Calculated properties

Crystal, Symmetry, Functional, λ_dip (reflectance) [nm], dip reflectance [%]
Ta2NbSb, P42/mmc, DFT (r2SCAN), 580, 53
Ga2Pd2YBa, "P-3m1, No. 164", DFT (r2SCAN), 390, 32